Calculated properties

| compound | space group | functional | result |
|---|---|---|---|
| N3S4Br | P21/m | r2SCAN+rVV10 | V/N 22.6 Å^3/atom |
| orthorhombic Sc₂SnF₈ | Immm | r2SCAN+rVV10 | V/N 15.3 Å^3/atom |
| tetragonal KPb₃BiO₅ | P4/nmm | r2SCAN+rVV10 | formation energy from the elements -1.25 eV per atom |
| rhombohedral KSnP | R3m | DFT-HSE06 | calculated minimum direct energy gap 1.56 eV |
| Rb2NiP2 | Cmcm | r2SCAN+rVV10 | crystallographic density Dx 3.62 g cm⁻³; energy relative to competing phases 236 meV/atom; energy of cohesion 3.06 eV per atom; DOS at the Fermi level 0.49 per eV per atom |
| orthorhombic U₂B₃C₂ | Cmmm | DFT-r2SCAN | formation energy from the elements -0.41 eV per atom |
| monoclinic LiSr₂ReN₄ | P2₁/m | DFT-r2SCAN | magnetic moment 0.00 μB per atom |
| CaMg3Se4 | P3m1 | DD-r2SCANH with spin-orbit coupling | DD-r2SCANH minimum direct gap minus fundamental gap 0.00 eV |